- La4H8BrCl3 in Pm: vdW-DF-cx (remark: doubtful: it includes the strain energy of another functional's geometry) alloy formation enthalpy from the R-3m parent compounds LaH2Br and LaH2Cl 0.692 meV atom⁻¹
- La4H8Br3Cl in Pm: r²SCANh (remark: doubtful: it includes the strain energy of another functional's geometry) alloy formation enthalpy from the R-3m parent compounds LaH2Br and LaH2Cl 0.330 meV atom⁻¹